Calculated properties

compound	system	functional	remark	result
SiH(CH3)2 adsorbed on the W (110) facet	-	RPBE//rev-vdW-DF2	the same calculation in rev-vdW-DF2 missed its lab check	energy of formation from CH4(g), SiH4(g) and H2(g) -0.35 eV
CH2CCH adsorbed on the Ru (10-11) facet	-	RPBE//rev-vdW-DF2	the same calculation in rev-vdW-DF2 missed its lab check	energy of formation from CH4(g) and H2(g) 3.21 eV
N on O's site in amorphous In-Ga-Zn oxide (In:Ga:Zn = 5:1:3)	at an O site originally bonded to Ga at 1.92 Å, Zn at 2.14 Å, In at 2.26 Å, In at 2.28 Å, Fermi level at the conduction band minimum, against ½N2 and ½O2	HISS	a learned potential made the glass; not checked against measurements, and a related check on crystals missed; a single hole may be bound too weakly; one site in one model	formation energy in charge state 0 5.06 eV
Al(N(CH3)2)(CH3) adsorbed on Mo(110)	-	optB88-vdW//rev-vdW-DF2	the same calculation in rev-vdW-DF2 missed its lab check	E_f (vs. Al(s), CH4(g), NH3(g), H2(g)) -0.06 eV
(H2)_i in amorphous In–Ga–Zn–O (In:Ga:Zn = 1:2:1)	average over void-adjacent sites, E_F = E_C, referenced to gas-phase H2	DD-PBE0	a learned potential made the glass; not checked against measurements	defect formation energy (DFE) for q = 0, H2 in molecular form 0.19 eV
Ta(NH3)Cl2 adsorbate on an ε-TaN(10-11) slab with N termination	-	r2SCAN+rVV10//rev-vdW-DF2	the same calculation in rev-vdW-DF2 missed its lab check	E_f (vs. Ta(s), HCl(g), NH3(g), H2(g)) -5.21 eV
OH adsorbed on the Rh (211) facet	-	optB88-vdW//rev-vdW-DF2	the same calculation in rev-vdW-DF2 missed its lab check	energy of formation from H2O(g) and H2(g) -0.62 eV
O2 interstitial in amorphous InGaZnO4	adjacent to a void, where the charge 0 state is a triplet O2 molecule with no metal bound to either O, Fermi energy at the conduction band edge, relative to gaseous O2	HISS	a learned potential made the glass; not checked against measurements, and a related check on crystals missed; without dispersion; one site in one model	formation energy in charge state 0 0.19 eV
Mo(N(CH3)2)N adsorbed on Mo/N-terminated β-Mo2N(001)	-	rev-vdW-DF2	this method missed its lab check	E_f (vs. Mo(s), CH4(g), NH3(g), H2(g)) 1.37 eV
self-trapped-hole peroxide state (q = +2) in a-In-Ga-Zn-O with In:Ga:Zn = 3:1:1	on atoms at most a few Å from an O site at the VB maximum, starting bond distances to Zn/In/In = 1.96/1.99/2.23 Å, E_C − E_F = 0, ref. perfect film	DD-PBE0	a learned potential made the glass; not checked against measurements, and a related check on crystals missed; one site in one model	formation energy in charge state +2 3.33 eV
interstitial O in amorphous In-Zn oxide (In:Zn = 2:1)	mean over 4 sites with 2 In + 2 Zn around the defect's anion, Fermi level at the conduction band minimum, against ½O2	DFT-HSE06	a learned potential made the glass; not checked against measurements, and a related check on crystals missed	formation energy in charge state -2 -0.38 eV
Ti(C2H5)F3 adsorbed on Al-terminated Al3Ti(110)	-	r2SCAN+rVV10//rev-vdW-DF2	the same calculation in rev-vdW-DF2 missed its lab check	E_f (vs. Ti(s), CH4(g), HF(g), H2(g)) -5.49 eV
Hf(N(CH3)2)2(NH) adsorbed on Hf/N-terminated HfN(100)	-	RPBE//rev-vdW-DF2	the same calculation in rev-vdW-DF2 missed its lab check; the program warned about an electronic state	E_f (vs. Hf(s), CH4(g), NH3(g), H2(g)) 2.58 eV
adsorbed Ta(CH2)(CH3) on Si-terminated TaSi2(10-12)	-	rev-vdW-DF2	this method missed its lab check	formation energy (reference species: Ta(s), CH4(g), H2(g)) 0.99 eV
Al(CH3CH(CH3)O)I adsorbed on Al-terminated γ-TiAl(110)	-	optB88-vdW//rev-vdW-DF2	the same calculation in rev-vdW-DF2 missed its lab check	formation energy relative to Al(s), CH4(g), H2O(g), HI(g) and H2(g) -1.98 eV
MeCp adsorbed on Pt(111)	-	RPBE//rev-vdW-DF2	the same calculation in rev-vdW-DF2 missed its lab check	energy of formation from CH4(g) and H2(g) 6.71 eV
an O vacancy near the interface of SiO2 on Si(111)	5.6 Å into the amorphous SiO2 from interface 2, at a site bonded to 2 Si, Fermi level at the VBM of Si, against O2 molecules	HISS	one site in one model; not checked against measurements	defect formation energy in charge state +2 7.76 eV; defect formation energy in charge state +1 7.80 eV; defect formation energy in charge state 0 5.73 eV
one excess H2O in molecular or dissociated (2 OH) form in a-InGaZnO (In/Ga/Zn = 1/4/1)	at a site beside a void where it rests at charge 0 as two hydroxyls, with O bonded to Ga at 1.90 Å, Zn at 2.08 Å, In at 2.38 Å, and O bonded to Zn at 1.96 Å, Zn at 2.11 Å, In at 2.28 Å, Fermi level at the conduction band minimum, against water vapour	DFT-HSE06	a learned potential made the glass; not checked against measurements, and a related check on crystals missed; without dispersion; one site in one model; includes a lasting rearrangement of the glass	formation energy in charge state 0 -0.53 eV
CH3N(CH2)CH3 adsorbed on the Cu (111) facet	-	r2SCAN+rVV10//rev-vdW-DF2	the same calculation in rev-vdW-DF2 missed its lab check	energy of formation from CH4(g), NH3(g) and H2(g) 3.02 eV
near-interface O vacancy in Al2O3/Al0.25Ga0.75N(0001)	3.9 Å from the N-face Al0.25Ga0.75N (000-1) interface (interface 2) into the amorphous Al2O3, bonded to 4 Al, E_F at the Al0.25Ga0.75N VBM, O2-molecule reservoir	DFT-HSE06	one site in one model; a lower structure may be missing; not checked against measurements	defect formation energy in charge state +2 -1.13 eV
BC adsorbed on Al/Rh-terminated RhAl(110)	-	rev-vdW-DF2	this method missed its lab check	energy of formation from BH3(g), CH4(g) and H2(g) 1.54 eV
CH3C(C)CH3 on the Al/Co-terminated (110) surface of CoAl	-	rev-vdW-DF2	this method missed its lab check	energy of formation from CH4(g) and H2(g) 2.72 eV
cyclo[C(CH3)(SiCl2)CHCHCHCH] adsorbed on Si-terminated ZrSi2(021) (axes c < a < b)	-	optB88-vdW//rev-vdW-DF2	the same calculation in rev-vdW-DF2 missed its lab check	formation energy w.r.t. CH4(g) + SiH4(g) + HCl(g) + H2(g) 3.35 eV
interstitial H near the SiO2/4H-SiC interfaces on both polar faces	1.2 Å into the amorphous SiO2 from interface 1, the Si face, (0001), of 4H-SiC against SiO2, bonded to 1 C at charge +2, bonded to 1 Si at charge -1, Fermi level at the VBM of 4H-SiC, against H2 molecules	DFT-r2SCAN	one site in one model; includes a wider rearrangement of the stack; not checked against measurements	defect formation energy in charge state +2 -1.19 eV; defect formation energy in charge state -1 1.71 eV